compound & space group & case & theory & remark & result \\
\hline
m-phase HfO$_{2}$(001) contacted on both sides by Ti$_{3}$AlC(001) & - & Hf atom (bonded to 7 O at 2.02 to 2.33 Å; 5.2 Å into the monoclinic HfO2(001) from the electrode's outer plane) in a stack & DFT (r2SCAN) & one small model of the interface; the stack's own moments are left out & Hf Bader charge (ground state) 2.72 e \\
SiOCH, modeled as methylated amorphous SiO$_{2}$ with 2.8 Si-CH$_{3}$ and 1.4 OH per nm² & - & tricarbonyl(trimethylenemethane)ruthenium adsorbed on a full inhibitor layer of HCOOH (bound by HCOOH + OH* → CHO2* + H2O; 1.4 per nm²), less one molecule per cell,, 1.45 nm² supercell & rev-vdW-DF2//r2SCAN+rVV10 & not checked against measurements; one patch of a glass that a learned potential made; the slab may have a lower form & E$_{ads}$ of the molecule (negative = bound) -0.45 eV \\
Si(100)-2×1 fully covered by Cl-Si-Si-Cl dimers & - & one impact of a neutral 15 eV Ar atom, incident along the normal, aimed at a point 0.1 Å from the middle of the widest gap between the top atoms, on a line that passes 1.90 Å from Si 1.2 Å below the top and 0.15 Å from Si 2.5 Å below the top, slab at 0 K & r2SCAN molecular dynamics & not checked against measurements; one trajectory, not a mean & number of the slab's bonds left broken (between the atoms that remain, after relaxing) 2; number of new bonds in the slab (between the atoms that remain, after relaxing) 0.00 \\
gas-phase dissociative electron attachment e⁻ + n-C4H10 → CH3CHCH2CH3⁻ + H & - & parent molecule: butane & r2SCAN-D4//ωB97X-D3(BJ) & not checked against measurements & minimum energy thermochemically required for the reaction at 0 K 4.21 eV \\
hydroxylated monoclinic ZrO2(-111), with 4.5 bridging OH per nm² & - & reaction MoOF4 → MoOF3* + F*, 1.33 nm² cell, gas at 10 Pa & transition-state theory on rev-vdW-DF2//r2SCAN+rVV10 & this method missed its lab check on sticking probabilities; includes a rearrangement of the surface; the product can fall back, so it assumes a further step that takes 1 s; with estimated vibrations & log10 of net reaction events per site per second at 150 °C, disregarding competing reactions -12.7; log10 of net reaction events per site per second at 250 °C, disregarding competing reactions -10.3; log10 of net reaction events per site per second at 350 °C, disregarding competing reactions -8.7; log10 of net reaction events per site per second at 450 °C, disregarding competing reactions -7.6 \\
interstitial H$_{2}$ molecule in a-InGaZnO of composition In:Ga:Zn = 2:1:2 & - & Fermi level at the CBM, referenced to gas-phase H$_{2}$ & DD-PBE0 & a learned potential made the glass; not checked against measurements & standard deviation in the energy of formation of non-dissociated H$_{2}$ across sites adjoining voids (net charge 0) 0.11 eV \\
dissociation of adsorbed CH$_{2}$CHCHC into adsorbed CHCHCHC and H on W(110) & - & - & rev-vdW-DF2 & not checked against measurements & reaction energy for separately adsorbed reactants and products -0.79 eV \\
O interstitial near the amorphous HfO$_{2}$/amorphous InGaZn$_{4}$O$_{7}$ interface & - & site in a-HfO$_{2}$ at 1.2 Å from interface no. 1, bound to 2 O in the +2 state and to 2 Hf plus 1 Zn in the -2 state & HISS & one site in one model; shallow levels aren't counted; includes a wider rearrangement of the stack; the defect moves or rebonds away from this site; its depth differs with its charge & preferred charge state for a Fermi level at the valence band top of amorphous InGaZn$_{4}$O$_{7}$ 2 e; stable charge q with the Fermi energy at the amorphous InGaZn$_{4}$O$_{7}$ conduction-band edge -2 e \\
H interstitial in amorphous In-Ga-Zn-O (In:Ga:Zn = 2:1:1) & - & number of atoms: 171, sample index: 1 & hybrid DFT (HSE06) & a learned potential made the glass; the activation energy is too high, to judge by measurements & activation energy for long-range migration out of the deepest trap site, charge +1 1.21 eV \\
zinc-blende Si$_{0.5}$Ge$_{0.5}$ & F$\bar{4}$3m, cubic & B$_{Si}$-V$_{Ge}$, ordered compound, not a random alloy, M$_{tot}$(q = 0) = 1 μB, M$_{tot}$(q = -1) = 0 μB & DD-r2SCAN & the same atoms are lower as another defect; the spin is unsure; a lower electronic state was found; such values missed their lab check & FWHM at 0 K of the luminescence from electron capture by a centre of charge 0 0.06 eV; emission FWHM at 0 K for hole capture in charge state -1 0.05 eV \\
Cu2O(100) with 5.6 bridging OH per nm² (a model of copper's native oxide) versus amorphous SiO2 with 4.1 OH per nm² & - & initial uptake of MoCl5 after the inhibitor bis(dimethylamino)dimethylsilane (100 Pa; a full layer wherever it stays), precursor at 10 Pa & transition-state theory on rev-vdW-DF2//r2SCAN+rVV10 (no better than guessing on published processes) & this method missed its lab check on sticking probabilities; first steps on ideal surfaces, not a film's selectivity; one patch of a glass that a learned potential made; the slab has a lower form; this approach missed its lab check on selectivity; uptake on oxidised Cu may be too high & decades of uptake selectivity, oxidised Cu over SiO$_{2}$, at 250 °C 9.2 \\
beta-Si$_{3}$N$_{4}$ & - & C$_{N}$, charge 0, spin 1/2, on the N site with 3 Si at a mean 1.73 Å, about C3h symmetry, nucleus: C with 3 Si at 1.81 Å, part of the defect and with the most spin & hybrid DFT (HSE06) & - & ¹³C isotropic hyperfine parameter a$_{iso}$ 57.2 MHz; dipolar ¹³C hyperfine coupling constant T (A∥ = a$_{iso}$ + 2T) 65.6 MHz; N↑ − N↓ in the atom's Voronoi cell 0.730 electrons; PAW-sphere s spin population of the atom 0.021 electrons; p-projected spin magnetization within the atom's PAW sphere 0.366 electrons \\
m-HfO$_{2}$ & - & Fe$_{Hf}$, charge +1, spin 5/2, about C1 symmetry, nucleus: O with 3 Hf at 2.04 to 2.17 Å, 4.01 Å from the atom with the most spin & r2SCAN on HSE06 geometries & in a test radical the isotropic part was over 25% off the all-electron value & ¹⁷O Fermi contact term -2.56 MHz; ¹⁷O dipolar hyperfine coupling T (A∥ = a$_{iso}$ + 2T) -2.18 MHz \\
Si(CH$_{3}$)$_{3}$(OC(CF$_{3}$)(CHC(CF$_{3}$)(O)))/Ru(0001) & - & - & detailed balance with unit sticking on optB88-vdW//rev-vdW-DF2 & the same calculation in rev-vdW-DF2 missed its lab check on binding energies & log10(k$_{des}$/s⁻¹) at 200 °C -9.5; log10(k$_{des}$/s⁻¹) at 300 °C -4.3; log10(k$_{des}$/s⁻¹) at 400 °C -0.6 \\
TiO$_{2}$(101) (anatase, clean surface) & - & ordered monolayer of the amine C4H11N (R-NH2 → RNH2*, R = butyl), molecules packed at 5.17 per nm², 2 to a cell & r2SCAN+rVV10 on rev-vdW-DF2 geometries & not checked against measurements & average reaction energy per adsorbate (uncoated surface and gas as reference, negative = favourable) -1.48 eV \\
gas-phase ion-pair formation e⁻ + ZrCl(OMe) → ZrCl⁺ + OCH3⁻ + e⁻ & - & - & PBE0-D3(BJ)//ωB97X-D3(BJ) & not checked against measurements; a ground state's spin is unsure & minimum energy thermochemically required for the reaction at 0 K 10.27 eV \\